First-principles data

Cu(100) (Fm-3m) deposited on YN(100) (Fm-3m); r²SCAN+rVV10 with HSE06 band edges (remark: this method failed a lab check: a barrier's change between two metals on one substrate); electron barrier height: -0.186 eV; hole barrier height: 1.25 eV
Fm-3m ZrO2(111) on Fd-3m Ge(111); r²SCAN+rVV10; W_sep: 0.828 J/m²; shortest distance across the interface: 1.92 angstrom; interfacial dipole energy: -0.534 eV
monoclinic S2SeZn3 [Cc]; r²SCAN; V/N: 20.6 Å3/atom
film of Al(100) (Fm-3m) on La2SiO5(010) (P2_1/c), fit 4; r²SCAN+rVV10 (remark: this method failed a lab check: work of separation); W_sep: 0.905 J/m²